DFT results

With LAK on r2SCAN geometries, we obtain for an O atom (bonded to 1 In, 2 Ga and 1 Zn; 2.96 Å from the defect) at an O vacancy (charge 0; the missing O was bonded to 1 In and 2 Ga; nearest metals Ga at 1.7 Å, Ga at 1.8 Å, In at 2.6 Å, In at 3.2 Å and Zn at 3.5 Å) in amorphous In-Ga-Zn oxide (In:Ga:Zn = 2:3:1) (remark: such values missed their lab check; a learned potential made the glass) a ¹⁷O quadrupolar coupling constant C_Q of 2.89 MHz.
Calculations on an O atom (bonded to 2 Ga and 2 Zn; 2.93 Å from the defect) at an O vacancy (charge 0; the missing O was bonded to 1 In, 1 Ga and 2 Zn; nearest metals Zn at 1.7 Å, In at 1.7 Å, Zn at 1.8 Å, Ga at 2.4 Å and Ga at 3.6 Å) in non-crystalline In–Ga–Zn oxide with [In]:[Ga]:[Zn] = 1:4:1 with HSE06 on r2SCAN geometries (remark: such values missed their lab check; a learned potential made the glass) yield a ¹⁷O quadrupolar coupling constant C_Q of -1.77 MHz.
Calculations on an O atom (bonded to 1 In and 2 Ga; 2.58 Å from the defect) at an O vacancy (charge +2; the missing O was bonded to 3 In and 1 Ga; nearest metals In at 2.3 Å, In at 2.4 Å, Ga at 2.4 Å, In at 2.5 Å and Ga at 3.7 Å) in amorphous In-Ga-Zn oxide (In:Ga:Zn = 3:2:1) with r2SCAN meta-GGA (remark: such values missed their lab check; a learned potential made the glass) yield a ¹⁷O quadrupolar coupling constant C_Q of 4.67 MHz and an EFG tensor asymmetry of 0.82.
Calculations on an O atom (neighbours Ga at 1.91 Å (which has 5 O), Zn at 2.01 Å (5 O), Zn at 2.06 Å (4 O), Zn at 2.07 Å (4 O); 2.72 Å from the defect) at an O vacancy (charge 0; the missing O was bonded to 2 Ga and 1 Zn; nearest metals Ga at 1.5 Å, Ga at 1.6 Å, Zn at 2.3 Å, Zn at 3.3 Å and Ga at 3.6 Å) in non-crystalline Ga-Zn oxide of metal composition Ga:Zn = 1:1 with r2SCAN meta-GGA (remark: such values missed their lab check; a learned potential made the glass) yield a ¹⁷O quadrupolar coupling constant C_Q of -2.32 MHz and an EFG tensor asymmetry of 0.67.
With LAK on r2SCAN geometries, we obtain for an O atom (of a hydroxyl; neighbours In at 2.26 Å (which has 5 O), In at 2.27 Å (6 O), In at 2.37 Å (6 O); H at 0.978 Å; 0.98 Å from the defect) at interstitial H (charge +1; as a hydroxyl; nearest metals In at 2.6 Å, In at 2.7 Å, In at 2.7 Å, In at 2.8 Å and In at 2.9 Å) in non-crystalline In-Zn oxide of metal composition In:Zn = 1:1 (remark: such values missed their lab check; a learned potential made the glass) a ¹⁷O quadrupolar coupling constant C_Q of -5.79 MHz and an EFG tensor asymmetry of 0.40.
Calculations on an O atom (bonded to 2 In and 2 Zn; 3.09 Å from the defect) at interstitial H (charge -1; as H on metal; nearest metals In at 2.0 Å, In at 2.1 Å, In at 2.8 Å, In at 3.0 Å and Zn at 3.0 Å) in non-crystalline In-Zn oxide of metal composition In:Zn = 2:1 with LAK on r2SCAN geometries (remark: such values missed their lab check; a learned potential made the glass; usually not the lowest form at this charge; includes a lasting rearrangement of the glass) yield a ¹⁷O quadrupolar coupling constant C_Q of 2.08 MHz.
With r2SCAN meta-GGA, we obtain for an O atom (bonded to 2 Ga and 1 Zn at 1.84 to 1.89 Å) in non-crystalline Ga-Zn oxide of metal composition Ga:Zn = 2:1 (no defects, quench #8) (remark: such values missed their lab check; a learned potential made the glass) a ¹⁷O quadrupolar coupling constant C_Q of 4.68 MHz and an EFG tensor asymmetry of 0.21.
Calculations on an O atom (neighbours In at 2.07 Å (which has 4 O), In at 2.14 Å (5 O), In at 2.17 Å (5 O); 2.42 Å from the defect) at an O vacancy (charge 0; the missing O was bonded to 4 In; nearest metals In at 1.8 Å, In at 2.0 Å, In at 2.4 Å, In at 2.7 Å and In at 3.9 Å) in non-crystalline In–Ga–Zn oxide with [In]:[Ga]:[Zn] = 10:1:1 with HSE06 on r2SCAN geometries (remark: such values missed their lab check; a learned potential made the glass) yield a ¹⁷O quadrupolar coupling constant C_Q of 6.26 MHz and an EFG tensor asymmetry of 0.59.
Calculations on an O atom (bonded to 2 In and 1 Ga at 1.83 to 2.16 Å) in non-crystalline In-Ga oxide of metal composition In:Ga = 1:1 (no defects, quench #5) with r2SCAN meta-GGA (remark: such values missed their lab check; a learned potential made the glass; the sign means little, as η is near 1) yield a ¹⁷O quadrupolar coupling constant C_Q of 3.65 MHz and an EFG tensor asymmetry of 0.92.
Calculations on an O atom (bonded to 3 Ga; 2.67 Å from the defect) at interstitial H (charge -1; as a hydroxyl; nearest metals Ga at 2.4 Å, Ga at 2.5 Å, Ga at 2.8 Å, Ga at 3.0 Å and Ga at 3.2 Å) in amorphous Ga-Zn oxide (Ga:Zn = 5:1) with r2SCAN meta-GGA (remark: such values missed their lab check; a learned potential made the glass; metals trap two of the electrons; includes a lasting rearrangement of the glass) yield a ¹⁷O quadrupolar coupling constant C_Q of 5.05 MHz and an EFG tensor asymmetry of 0.61.
With LAK on r2SCAN geometries, we obtain for an O atom (bonded to 4 Zn; 3.23 Å from the defect) at an O vacancy with one H 2.3 Å away (charge -1; as H on metal; the missing O was bonded to 1 Ga and 3 Zn; the metals nearest to the vacant site are Zn at 1.3 Å, Ga at 1.5 Å, Zn at 2.0 Å, Zn at 2.4 Å and Zn at 3.5 Å) in non-crystalline Ga-Zn oxide of metal composition Ga:Zn = 1:5 (remark: such values missed their lab check; a learned potential made the glass; metals trap two of the electrons, and in HSE06 such forms are almost never as stable as charge +1; the sign means little, as η is near 1) a ¹⁷O quadrupolar coupling constant C_Q of -1.63 MHz.
Calculations on an O atom (bonded to 2 In and 2 Zn; 3.73 Å from the defect) at interstitial H (charge -1; as a hydroxyl; nearest metals Zn at 2.5 Å, In at 2.6 Å, In at 2.9 Å, In at 2.9 Å and In at 3.0 Å) in amorphous In-Zn oxide (In:Zn = 5:1) with LAK on r2SCAN geometries (remark: such values missed their lab check; a learned potential made the glass; it may ionize in a larger cell; metals trap two of the electrons, and in HSE06 such forms are almost never as stable as charge +1) yield a ¹⁷O quadrupolar coupling constant C_Q of 2.34 MHz.
With LAK on r2SCAN geometries, we obtain for an O atom (bonded to 3 In and 1 Zn; 2.75 Å from the defect) at interstitial H (charge +1; as a hydroxyl; nearest metals Zn at 2.3 Å, In at 2.5 Å, In at 2.5 Å, In at 2.7 Å and In at 2.8 Å) in non-crystalline In-Zn oxide of metal composition In:Zn = 1:3 (remark: such values missed their lab check; a learned potential made the glass) a ¹⁷O quadrupolar coupling constant C_Q of -1.79 MHz.
With HSE06 on r2SCAN geometries, we obtain for an O atom (bonded to 2 In and 2 Zn at 2.00 to 2.27 Å) in non-crystalline In–Ga–Zn oxide with [In]:[Ga]:[Zn] = 3:1:1 (no defects, quench #5) (remark: such values missed their lab check; a learned potential made the glass) a ¹⁷O quadrupolar coupling constant C_Q of 2.91 MHz.
Calculations on an O atom (bonded to 1 In and 2 Ga at 1.82 to 2.20 Å) in non-crystalline In–Ga–Zn oxide with [In]:[Ga]:[Zn] = 4:1:1 (no defects, quench #6) with r2SCAN meta-GGA (remark: such values missed their lab check; a learned potential made the glass) yield a ¹⁷O quadrupolar coupling constant C_Q of 5.87 MHz and an EFG tensor asymmetry of 0.63.
With r2SCAN meta-GGA, we obtain for an O atom (bonded to 4 Ga at 1.92 to 2.29 Å) in am-Ga2O3 (no defects, quench #7) (remark: such values missed their lab check; a learned potential made the glass) a ¹⁷O quadrupolar coupling constant C_Q of 3.99 MHz and an EFG tensor asymmetry of 0.49.
Calculations on an O atom (bonded to 2 In and 1 Ga at 1.84 to 2.18 Å) in amorphous In-Ga oxide (In:Ga = 1:5) (defect-free, quenched sample 4) with HSE06 on r2SCAN geometries (remark: such values missed their lab check; a learned potential made the glass) yield a ¹⁷O quadrupolar coupling constant C_Q of 6.01 MHz.
Calculations on an O atom (bonded to 2 In and 1 Ga; 2.74 Å from the defect) at an O vacancy holding two H (charge 0; as two H on metals; the missing O was bonded to 3 In and 1 Zn; nearest metals In at 2.0 Å, Zn at 2.1 Å, In at 2.2 Å, In at 2.3 Å and Zn at 3.6 Å) in non-crystalline In–Ga–Zn oxide with [In]:[Ga]:[Zn] = 2:1:2 with LAK on r2SCAN geometries (remark: such values missed their lab check; a learned potential made the glass) yield a ¹⁷O quadrupolar coupling constant C_Q of 3.16 MHz.
Calculations on an O atom (bonded to 2 Ga and 1 Zn; 3.06 Å from the defect) (the lower in coupling of 2 such) at interstitial H (charge +1; as a hydroxyl; nearest metals Zn at 2.4 Å, Zn at 2.5 Å, Ga at 2.6 Å, Zn at 2.7 Å and Ga at 3.4 Å) in non-crystalline Ga-Zn oxide of metal composition Ga:Zn = 1:2 with LAK on r2SCAN geometries (remark: such values missed their lab check; a learned potential made the glass; includes a lasting rearrangement of the glass) yield a ¹⁷O quadrupolar coupling constant C_Q of 3.85 MHz.
With LAK on r2SCAN geometries, we obtain for an O atom (bonded to 2 In and 1 Ga; 2.81 Å from the defect) at an O vacancy holding two H (charge 0; as two H on metals; the missing O was bonded to 2 In and 2 Ga; nearest metals In at 1.9 Å, Ga at 2.1 Å, In at 2.1 Å, Ga at 2.9 Å and Ga at 3.4 Å) in non-crystalline In-Ga oxide of metal composition In:Ga = 2:1 (remark: such values missed their lab check; a learned potential made the glass; includes a lasting rearrangement of the glass) a ¹⁷O quadrupolar coupling constant C_Q of 4.44 MHz.
Calculations on an O atom (bonded to 3 In and 1 Zn; 2.78 Å from the defect) at an O vacancy (charge +2; the missing O was bonded to 5 Zn; nearest metals Zn at 2.0 Å, Zn at 2.1 Å, Zn at 2.1 Å, Zn at 2.5 Å and Zn at 2.5 Å) in non-crystalline In-Zn oxide of metal composition In:Zn = 1:2 with HSE06 on r2SCAN geometries (remark: such values missed their lab check; a learned potential made the glass; includes a lasting rearrangement of the glass; the sign means little, as η is near 1) yield a ¹⁷O quadrupolar coupling constant C_Q of 2.34 MHz.
Calculations on an O atom (neighbours Ga at 1.91 Å (which has 5 O), Ga at 1.97 Å (5 O), Ga at 1.97 Å (6 O); 2.43 Å from the defect) at interstitial H (charge -1; as H on metal; nearest metals Zn at 1.6 Å, Ga at 1.8 Å, Ga at 2.6 Å, Ga at 3.2 Å and In at 3.2 Å) in amorphous In-Ga-Zn oxide (In:Ga:Zn = 1:2:1) with r2SCAN meta-GGA (remark: such values missed their lab check; a learned potential made the glass; usually not the lowest form at this charge; includes a lasting rearrangement of the glass) yield a ¹⁷O quadrupolar coupling constant C_Q of 4.52 MHz and an EFG tensor asymmetry of 0.26.
With LAK on r2SCAN geometries, we obtain for an O atom (bonded to 2 In and 2 Zn; 3.86 Å from the defect) at two interstitial H from a split H2 (charge 0; as one H on metal and a hydroxyl; the metals nearest to either H are Zn at 1.7 Å, Zn at 1.8 Å, Zn at 2.2 Å, In at 2.6 Å and In at 2.8 Å) in non-crystalline In–Ga–Zn oxide with [In]:[Ga]:[Zn] = 2:1:3 (remark: such values missed their lab check; a learned potential made the glass) a ¹⁷O quadrupolar coupling constant C_Q of -2.03 MHz.
With LAK on r2SCAN geometries, we obtain for an O atom (bonded to 4 Zn; 2.65 Å from the defect) at an O vacancy with one H 3.5 Å away (charge -1; as H on metal; the missing O was bonded to 1 In and 3 Zn; the metals nearest to the vacant site are In at 1.6 Å, Zn at 1.9 Å, Zn at 2.6 Å, Zn at 2.6 Å and Zn at 3.0 Å) in amorphous In-Zn oxide (In:Zn = 1:5) (remark: such values missed their lab check; a learned potential made the glass; metals trap two of the electrons, and in HSE06 such forms are almost never as stable as charge +1; includes a lasting rearrangement of the glass) a ¹⁷O quadrupolar coupling constant C_Q of 2.52 MHz.
With r2SCAN meta-GGA, we obtain for an O atom (bonded to 1 In and 2 Ga at 1.87 to 2.12 Å) in non-crystalline In-Ga oxide of metal composition In:Ga = 1:2 (no defects, quench #8) (remark: such values missed their lab check; a learned potential made the glass) a ¹⁷O quadrupolar coupling constant C_Q of 5.17 MHz and an EFG tensor asymmetry of 0.53.
With r2SCAN meta-GGA, we obtain for an O atom (bonded to 1 Ga and 2 Zn; to 2 Ga and 2 Zn without the defect; 2.58 Å from the defect) at an O vacancy (charge +2; the missing O was bonded to 1 In, 2 Ga and 1 Zn; nearest metals In at 1.9 Å, Ga at 2.2 Å, Zn at 2.2 Å, Ga at 2.3 Å and Zn at 2.9 Å) in non-crystalline In–Ga–Zn oxide with [In]:[Ga]:[Zn] = 2:1:1 (remark: such values missed their lab check; a learned potential made the glass) a ¹⁷O quadrupolar coupling constant C_Q of 2.78 MHz and an EFG tensor asymmetry of 0.43.
Calculations on an O atom (bonded to 2 Ga and 2 Zn; 2.43 Å from the defect) at an O vacancy holding one H (charge -1; as H on metal; the missing O was bonded to 2 Ga and 1 Zn; nearest metals Ga at 1.4 Å, Zn at 1.9 Å, Ga at 2.3 Å, Ga at 3.0 Å and Zn at 3.4 Å) in am-InGaZnO4 with r2SCAN meta-GGA (remark: such values missed their lab check; a learned potential made the glass; it may ionize in a larger cell; metals trap two of the electrons, and in HSE06 such forms are almost never as stable as charge +1) yield a ¹⁷O quadrupolar coupling constant C_Q of 2.10 MHz and an EFG tensor asymmetry of 0.46.
With r2SCAN meta-GGA, we obtain for an O atom (of a hydroxyl; neighbours Zn at 2.03 Å (which has 4 O), In at 2.22 Å (5 O), Ga at 2.27 Å (5 O); H at 0.975 Å; 0.98 Å from the defect) at interstitial H (charge +1; as a hydroxyl; nearest metals Zn at 2.2 Å, Zn at 2.4 Å, In at 2.6 Å, Zn at 2.6 Å and Ga at 2.9 Å) in amorphous In-Ga-Zn oxide (In:Ga:Zn = 1:3:2) (remark: such values missed their lab check; a learned potential made the glass) a ¹⁷O quadrupolar coupling constant C_Q of -5.84 MHz and an EFG tensor asymmetry of 0.33.
With HSE06 on r2SCAN geometries, we obtain for an O atom (of a hydroxyl; neighbours Zn at 1.99 Å (which has 4 O), Zn at 2.14 Å (5 O), In at 2.26 Å (5 O); H at 0.989 Å; 0.99 Å from the defect) at interstitial H (charge -1; as a hydroxyl; nearest metals Zn at 2.5 Å, Zn at 2.6 Å, Zn at 2.6 Å, Zn at 2.6 Å and In at 2.7 Å) in non-crystalline In–Ga–Zn oxide with [In]:[Ga]:[Zn] = 1:1:2 (remark: such values missed their lab check; a learned potential made the glass; it may ionize in a larger cell; metals trap two of the electrons, and in HSE06 such forms are almost never as stable as charge +1; includes a lasting rearrangement of the glass) a ¹⁷O quadrupolar coupling constant C_Q of -4.34 MHz and an EFG tensor asymmetry of 0.68.
Calculations on an O atom (bonded to 1 In, 2 Ga and 1 Zn; 2.99 Å from the defect) at an O vacancy with one H 2.9 Å away (charge -1; as H on metal; the missing O was bonded to 1 Ga and 2 Zn; the metals nearest to the vacant site are Ga at 1.5 Å, Zn at 1.7 Å, Zn at 1.8 Å, Zn at 2.7 Å and Ga at 3.3 Å) in non-crystalline In–Ga–Zn oxide with [In]:[Ga]:[Zn] = 1:3:6 with LAK on r2SCAN geometries (remark: such values missed their lab check; a learned potential made the glass; metals trap two of the electrons, and in HSE06 such forms are almost never as stable as charge +1) yield a ¹⁷O quadrupolar coupling constant C_Q of 3.58 MHz.
Calculations on an O atom (bonded to 3 In and 1 Ga; 2.92 Å from the defect) at an O vacancy (charge 0; the missing O was bonded to 4 In; nearest metals In at 1.7 Å, In at 2.3 Å, In at 2.6 Å, In at 2.7 Å and Ga at 2.9 Å) in non-crystalline In-Ga oxide of metal composition In:Ga = 3:1 with HSE06 on r2SCAN geometries (remark: such values missed their lab check; a learned potential made the glass; it may ionize in a larger cell) yield a ¹⁷O quadrupolar coupling constant C_Q of 2.74 MHz.